Simulation summary

formula; symmetry; method; mixing energy relative to RuV2WO10 and TiV2WO10 in the Pmn21 structure [meV/atom]
monoclinic O20RuTiV4W2; Pm; r2SCAN+rVV10; -6.922